Computed values

crystal & space group & case & method & remark & result \\
\hline
Li₂N₂C₂SO & #6 & - & DSH & - & theoretical band gap 7.27 eV \\
B19 MoIr & #51 & - & DFT (LDA) & - & density of states within about 0.2 eV of the Fermi level 0.652 states/eV per atom; mean Fermi velocity 5.627 10⁵ m/s \\
W3Ni4 & I4/mmm & - & DFT-PBEsol & - & density of states within about 0.2 eV of the Fermi level 0.935 states/eV per atom \\
MnCo2Se4 & C2/m & - & SevenNet-l3i5 (machine-learned potential) & - & bulk modulus 68 GPa \\
C₈H₅NiS₅ & #4 & pressurized to 3 GPa & r2SCAN+D3(BJ) & without LO-TO splitting & highest zone-center phonon 3281 cm⁻¹ \\
Ag4CuBr5 & R3m & - & DFT-HSE06 & - & theoretical band gap 2.06 eV \\
CoAu₂SnIn & #156 & without spin polarization & DFT-PBEsol & - & lattice constant a 4.458 Å; lattice constant c 5.420 Å; density 12.22 g/cm³; mean distance to the nearest neighbour 2.655 Å \\
Hf₃VO₈ & #6 & - & PBEsol+DMFT & - & largest lasting moment of a d shell in the paramagnet 0.984 μB; largest instantaneous moment of a d shell 1.552 μB \\
N₂O & #62 & pressurized to 4 GPa & HSE06+D3 & - & longest distance from O to its first shell of neighbours 1.185 Å; change in volume -23.12 % \\
L12 TiPt₃ & #221 & -0.5% axial strain in the [001] direction & DFT (LDA) & doubtful & density of states within about 0.2 eV of the Fermi level 0.483 states/eV per atom \\
MnFe₃N₄ & #215 & - & MVS & doubtful & reflectance at 589 nm 66.45 %; refractive index at 589 nm 2.643; extinction coefficient at 589 nm 4.271; refractive index at 193 nm 1.282; extinction coefficient at 193 nm 1.629 \\
In₂TeS & #123 & - & DFT-r2SCAN & - & lattice constant a 4.228 Å; lattice constant c 5.957 Å; density 6.072 g/cm³; mean distance to the nearest neighbour 2.979 Å \\
PbZnTe₂ & #160 & - & PET-OMat-S+D3(BJ) (machine-learned potential) & - & shear modulus (Hill average) 10.39 GPa; Young's modulus (Hill average) 27.27 GPa; elastic constant C11 52.13 GPa; elastic constant C12 20.57 GPa; elastic constant C13 13.45 GPa; elastic constant C33 30.14 GPa \\
KLuO₂ & #194 & pressurized to 10 GPa & HSE06+BSE & doubtful & binding energy of the lowest direct exciton 0.947 eV; energy of the lowest bright exciton 5.114 eV; refractive index at 589 nm with excitons 1.939 \\
RhNi3Cu4 & I4/mmm & at 15 GPa & r2SCAN+rVV10 & - & density of states within about 0.2 eV of the Fermi level 1.115 states/eV per atom; spin polarisation near the Fermi level -67.54 %; largest spin moment on one atom 0.643 μB \\
CrC₂ & #191 & - & DFT (LDA) & not the ground state; doubtful: it relaxed to a cell whose proportions differ from the given one's by over 8% & formation energy 0.86 eV per atom \\